Simulation summary

Formula  Space group  Functional  Result
lithium lead cadmium fluoride Li2PbCdF8  Cmmm, orthorhombic  DFT-r2SCAN  electron DOS effective mass 0.98 m₀; effective density of states for electrons at T = 300 K 2.4e+19 cm^-3; splitting between the lowest and second-lowest conduction bands 3.66 eV; hole effective mass mp* 2.4 m₀; density of states effective mass of holes 13 m₀; Nv at 300 K 1.2e+21 cm^-3
Hg2(H4TeO6)(H6TeO6)·2H2O  P-1, triclinic  r2SCAN+rVV10  electron DOS effective mass 1.8 m₀; effective density of states for electrons at T = 300 K 6e+19 cm^-3; splitting between the lowest and second-lowest conduction bands 0.85 eV; hole effective mass mp* 2.4 m₀; density of states effective mass of holes 2.9 m₀; Nv at 300 K 1.2e+20 cm^-3
CsK3Cd2Sn2 intermetallic  Pm, monoclinic  DFT-r2SCAN  electron DOS effective mass 0.87 m₀; effective density of states for electrons at T = 300 K 2e+19 cm^-3; splitting between the lowest and second-lowest conduction bands 0.69 eV; hole effective mass mp* 1.4 m₀; density of states effective mass of holes 2.1 m₀; Nv at 300 K 7.8e+19 cm^-3
chromium titanium vanadium oxide CrTiVO6  P42nm, tetragonal  r2SCAN+U  electron DOS effective mass 1.3 m₀; effective density of states for electrons at T = 300 K 3.5e+19 cm^-3; energy offset of the next same-spin conduction band 0.00 eV; ΔE from CBM to opposite-spin CBM 0.36 eV; hole effective mass mp* 2.3 m₀; density of states effective mass of holes 2.9 m₀
magnesium gallium sulfide MgGa4S7  Pmn21, orthorhombic  DFT-r2SCAN  electron DOS effective mass 0.32 m₀; effective density of states for electrons at T = 300 K 4.6e+18 cm^-3; splitting between the lowest and second-lowest conduction bands 0.62 eV; hole effective mass mp* 1.6 m₀; density of states effective mass of holes 5.0 m₀; Nv at 300 K 2.8e+20 cm^-3
AgGaAt4  I-4  r2SCAN+rVV10  electron DOS effective mass 0.25 m₀; effective density of states for electrons at T = 300 K 3.1e+18 cm^-3; splitting between the lowest and second-lowest conduction bands 1.57 eV; hole effective mass mp* 1.0 m₀; density of states effective mass of holes 1.6 m₀; Nv at 300 K 5.1e+19 cm^-3
magnesium zirconium sulfide Mg2ZrS4  P4122, tetragonal  DFT-r2SCAN  electron DOS effective mass 0.78 m₀; effective density of states for electrons at T = 300 K 1.7e+19 cm^-3; splitting between the lowest and second-lowest conduction bands 0.40 eV; hole effective mass mp* 1.5 m₀; density of states effective mass of holes 3.4 m₀; Nv at 300 K 1.6e+20 cm^-3
potassium cobalt tin oxide KCoSnO4  P2/m, monoclinic  r2SCAN+U  electron DOS effective mass 2.5 m₀; effective density of states for electrons at T = 300 K 9.7e+19 cm^-3; splitting between the lowest and second-lowest conduction bands 0.62 eV; hole effective mass mp* 2.7 m₀; density of states effective mass of holes 3.9 m₀; Nv at 300 K 1.9e+20 cm^-3
rubidium thallium chloride RbTl3Cl4  Cmmm, orthorhombic  r2SCAN+rVV10  electron DOS effective mass 0.76 m₀; effective density of states for electrons at T = 300 K 1.6e+19 cm^-3; splitting between the lowest and second-lowest conduction bands 0.30 eV; hole effective mass mp* 0.49 m₀; density of states effective mass of holes 0.74 m₀; Nv at 300 K 1.6e+19 cm^-3
C4H3BF2LiNO4  Pnma, orthorhombic  r2SCAN+rVV10  electron DOS effective mass 14 m₀; effective density of states for electrons at T = 300 K 1.3e+21 cm^-3; splitting between the lowest and second-lowest conduction bands 0.00 eV; hole effective mass mp* 4.6 m₀; density of states effective mass of holes 15 m₀; Nv at 300 K 1.4e+21 cm^-3
C16H12N2NiO5  P-1, triclinic  r2SCAN+rVV10  electron DOS effective mass 5.4 m₀; effective density of states for electrons at T = 300 K 3.2e+20 cm^-3; energy offset of the next same-spin conduction band 0.07 eV; density of states effective mass of holes 19 m₀; Nv at 300 K 2.1e+21 cm^-3; energy separation to the next valence band of the same spin 0.43 eV
potassium neptunium oxide K5NpO6  C2/m, monoclinic  DFT-r2SCAN  electron DOS effective mass 41 m₀; effective density of states for electrons at T = 300 K 6.5e+21 cm^-3; splitting between the lowest and second-lowest conduction bands 0.90 eV; hole effective mass mp* 9.6 m₀; density of states effective mass of holes 12 m₀; Nv at 300 K 1.1e+21 cm^-3
TlKGeSe3  C2/m, monoclinic  r2SCAN+rVV10  electron DOS effective mass 1.8 m₀; effective density of states for electrons at T = 300 K 5.9e+19 cm^-3; splitting between the lowest and second-lowest conduction bands 0.66 eV; hole effective mass mp* 1.2 m₀; density of states effective mass of holes 2.9 m₀; Nv at 300 K 1.2e+20 cm^-3
SnGeSe4  P-42c, tetragonal  r2SCAN+rVV10  electron DOS effective mass 0.19 m₀; effective density of states for electrons at T = 300 K 2e+18 cm^-3; splitting between the lowest and second-lowest conduction bands 0.86 eV; hole effective mass mp* 1.2 m₀; density of states effective mass of holes 1.2 m₀; Nv at 300 K 3.3e+19 cm^-3
lutetium aluminum oxide Lu3AlO6  Cmc21, orthorhombic  DFT-r2SCAN  electron DOS effective mass 0.42 m₀; effective density of states for electrons at T = 300 K 6.7e+18 cm^-3; splitting between the lowest and second-lowest conduction bands 0.74 eV; hole effective mass mp* 2.3 m₀; density of states effective mass of holes 5.0 m₀; Nv at 300 K 2.8e+20 cm^-3
Fe2O5P  Pnma, orthorhombic  r2SCAN+U  electron DOS effective mass 27 m₀; effective density of states for electrons at T = 300 K 3.5e+21 cm^-3; energy offset of the next same-spin conduction band 0.00 eV; hole effective mass mp* 25 m₀; density of states effective mass of holes 10 m₀; Nv at 300 K 7.9e+20 cm^-3